ωB97M-V//ωB97X-D3(BJ) predicts that the gas-phase ligand-exchange reaction MoOCl$_{3}$ + Si$_{2}$H$_{6}$ → MoH(O)Cl$_{2}$ + SiH$_{3}$SiH$_{2}$Cl (remark: not checked against measurements) has a molar reaction enthalpy Δ$_{r}$H at T = 298 K of -4.9 kJ mol⁻¹, a Δ$_{r}$G(100 °C, 1 bar) of -10.5 kJ mol⁻¹, a Δ$_{r}$G(200 °C, 1 bar) of -12.2 kJ mol⁻¹, a Δ$_{r}$G(300 °C, 1 bar) of -14.0 kJ mol⁻¹ and a Δ$_{r}$G(400 °C, 1 bar) of -15.8 kJ mol⁻¹.

ωB97M(2)//PBE0-D3(BJ) gives the gas-phase reaction cyclo[C(CH2CH3)(SiH3)CHCHCHCH] → EtCp + SiH3 (remark: not checked against measurements) an enthalpy change for the reaction at 298 K of 287.7 kJ mol⁻¹.

PW6B95-D3(BJ)//ωB97X-D3(BJ) predicts that the gas-phase ligand exchange MoCl5 + SiH3N(CH3)2 → Mo(N(CH3)2)Cl4 + SiH3Cl (remark: not checked against measurements) has a molar reaction enthalpy Δ$_{r}$H at T = 298 K of -79.5 kJ mol⁻¹.

ωB97M-V//PBE0-D3(BJ) predicts that the gas-phase reaction SiPh(OMe)3 + NH3 → SiPh(NH2)(OMe)2 + MeOH (remark: not checked against measurements) has a ΔH(298 K) of reaction of 46.2 kJ mol⁻¹, a ΔG$_{rxn}$ at 298 K and 1 bar of 38 kJ mol⁻¹, a ΔG$_{rxn}$ at 500 K and 1 bar of 31 kJ mol⁻¹ and a ΔG$_{rxn}$ at 700 K and 1 bar of 24 kJ mol⁻¹.

r2SCAN-D4//ωB97X-D3(BJ) gives the bimolecular gas-phase abstraction step Cl + SiH$_{4}$ → SiH$_{3}$ + HCl a molar reaction enthalpy Δ$_{r}$H at T = 298 K of -61.0 kJ mol⁻¹.

PW6B95-D3(BJ)//ωB97X-D3(BJ) predicts that the gas-phase insertion SiCl(CH3)3 + SiH2 → CH3SiH2SiCl(CH3)CH3 has a molar reaction enthalpy Δ$_{r}$H at T = 298 K of -218.4 kJ mol⁻¹.

PBE0-D3(BJ) gives the gas-phase reaction Nb(OiPr)5 + H2O → Nb(OH)(OiPr)4 + iPrOH (remark: not checked against measurements) a ΔH(298 K) of reaction of 9.5 kJ mol⁻¹ and a reaction entropy ΔS$_{r}$ (298 K, 1 bar) of 30 J/(mol K).

CCSD(T)//PBE0-D3(BJ) predicts that the gas-phase reaction Te(NEtMe)2 → TeH(NEtMe) + MeN=CHMe (remark: not checked against measurements) has a ΔH(298 K) of reaction of 48.7 kJ mol⁻¹.

ωB97M-V//PBE0-D3(BJ) predicts that the gas-phase reaction SiBr2Cl2 → SiBr2Cl + Cl (remark: not checked against measurements) has an enthalpy change for the reaction at 298 K of 450.0 kJ mol⁻¹.

r2SCAN-D4//PBE0-D3(BJ) gives the gas-phase reaction Pb(OEt)2 → PbH(OEt) + MeCHO (remark: not checked against measurements) a ΔH(298 K) of reaction of 131.3 kJ mol⁻¹.

RPBE//PBE0-D3(BJ) gives the gas-phase reaction TaF3 → TaF2 + F (remark: a ground state's spin is unsure) an enthalpy change for the reaction at 298 K of 615.1 kJ mol⁻¹.

ωB97M-V//PBE0-D3(BJ) gives the gas-phase reaction WBr5 + H2 → WHBr4 + HBr (remark: not checked against measurements; spin-orbit coupling is treated only roughly) a ΔH(298 K) of reaction of 67.0 kJ mol⁻¹, a ΔG$_{rxn}$ at 298 K and 1 bar of 54 kJ mol⁻¹, a ΔG$_{rxn}$ at 500 K and 1 bar of 46 kJ mol⁻¹ and a ΔG$_{rxn}$ at 700 K and 1 bar of 39 kJ mol⁻¹.